First-principles data

| crystal | symmetry | case | functional | volume [Å³ per atom] |
|---|---|---|---|---|
| GeAs2S2Te2 | Cm | at 4 GPa | DFT-PBEsol | 22.8 |